Calculations on NbTa2Si2 [P4/mbm, #127] with PBEsol yield a softest optical mode frequency at q = 0 (negative if unstable) of 66.57 cm⁻¹, a ρab (phonon-limited, 300 K) of 36.31 uOhm cm, a c-axis resistivity due to electron-phonon scattering at room temperature of 85.71 uOhm cm, an electron-phonon interaction constant lambda of 0.774 and an electron MFP at room temperature of 3.045 nm. Calculations on Sn3InO [Pm-3m] (-2% biaxial strain in the (001) plane) with LDA yield a density of electronic states g(E) within roughly 0.2 eV on either side of the Fermi level of 0.414 states/eV per atom and an average in-plane stress (tensile positive) of -2.843 GPa. Calculations on Zn2Be2S3Se [Pm, #6] with r²SCAN yield a volume per atom of 18 Å^3/atom. With rMS-RPBEl, we obtain for ZnCu2Zr [Fm-3m, #225] an E_form of -0.3 eV atom⁻¹. Calculations on Co2ZrLaSi2 [P-3m1, #164] (-2% biaxial strain in the (0001) plane) with r²SCAN (remark: doubtful: two programs disagree under PBEsol) yield a shortest Zr–neighbor distance in the first coordination shell of 2.630 Å. Calculations on Zr2SiGe [Pmn21] with r2SCAN+SOC yield a density of electronic states g(E) within roughly 0.4 eV on either side of the Fermi level of 0.283 states/eV per atom. With r²SCAN, we obtain for Nb2HfC3 [P-3m1, #164] a density of electronic states g(E) within roughly 0.4 eV on either side of the Fermi level of 0.267 states/eV per atom. Calculations on SnTi2Mg [P4/mmm, #123] with r²SCAN yield a crystal density of 5.315 g/cm^3, an average nearest-neighbor distance of 2.934 Å, a lattice parameter a of 4.149 Å, a c-axis lattice parameter of 4.333 Å and a ⟨dNN⟩ (Ti site, 12-fold coordination) of 2.978 Å. Calculations on Cd5MgTe6 [C222, #21] (+3% shear strain between [010] and [001]) with SevenNet-l3i5 (machine-learned potential) yield a total energy per atom referenced to zero strain of 1.643 meV atom⁻¹ and a shearing stress of 0.488 GPa. With MS1, we obtain for Al2Mg2O5 [Ima2, #46] a volume per atom of 10 Å^3/atom. Calculations on HfTi5Sb2 [P-4m2, #115] with LDA yield an E_form of -0.4 eV atom⁻¹. In the lab, unstrained AlRh (Pm-3m) shows a density of 8.1 g/cm³ (X-ray). With r²SCAN, we obtain for B2 AlRh [Pm-3m, #221] (+1% uniaxial strain along [110]) a crystal density of 8.130 g/cm^3, an average nearest-neighbor distance of 2.572 Å, a shortest Rh–neighbor distance in the first coordination shell of 2.572 Å, a distance from rhodium to the furthest atom in its first coordination sphere of 2.593 Å and a ⟨ε⊥⟩ of -0.260 %. Calculations on Ba2Zn4Al2SiGe [Amm2] (-0.75% uniaxial strain along [001]) with r²SCAN yield a density of electronic states g(E) within roughly 0.2 eV on either side of the Fermi level of 0.358 states/eV per atom, a total energy per atom referenced to zero strain of 0.193 meV atom⁻¹ and a uniaxial normal stress (compression negative) of -0.508 GPa. With r²SCAN, we obtain for Ge7Si [Cm, #8] (+6.75% shear strain between [100] and [010]) (remark: without LO-TO splitting) a highest Γ-point phonon frequency of 394 cm⁻¹. Calculations on ZrTi2S4Se2 [P3m1, #156] (+1% biaxial strain in the (0001) plane) with r2SCAN+D3(BJ) yield a strain perpendicular to the (0001) plane of -0.493 %. Calculations on MoHfP [P-62m, #189] with BEEF-vdW yield a volume per atom of 16 Å^3/atom. Calculations on Ag3Rb2FrAs2 [R-3m, #166] with PBEsol yield a volume per atom of 30 Å^3/atom. With HSE06, we obtain for WMo [P21/m] (remark: doubtful: it includes the strain energy of another functional's geometry) a ΔE (vs. Cmmm phase) of 9.70 meV atom⁻¹. With r²SCAN, we obtain for IrCo3Nb4 [I4/mmm, #139] (-1.5% uniaxial strain along [110]) a volume per atom of 14 Å^3/atom. Calculations on VPd2 [Immm] with HSE12s yield a density of electronic states g(E) within roughly 0.2 eV on either side of the Fermi level of 0.636 states/eV per atom and a mean magnitude of the group velocity on the Fermi surface of 5.302 10⁵ m/s. In experiments on Sn4Au (η, Aea2), the formation enthalpy is -38.7 kJ/mol, or -0.0802 eV/atom (273 K). Calculations on η-Sn4Au [Ccce, #68] with PET-OMat-S (machine-learned potential) yield an E_form of -0.1 eV atom⁻¹. Calculations on Zr2TiFe3 [R-3m] with PBEsol+SOC yield a density of electronic states g(E) within roughly 0.2 eV on either side of the Fermi level of 0.831 states/eV per atom and a maximum absolute local orbital moment of 0.046 μB. With PBEsol, we obtain for NiBaO3 [P6_3mc, #186] (+1% biaxial strain in the (0001) plane) (remark: doubtful) an average high-frequency dielectric constant of 6.239 and a directionally averaged long-wavelength refractive index of 2.498. Calculations on Zn2Ca2AsS2Cl [Imm2, #44] with PBEsol yield a me* of 0.21 m_0.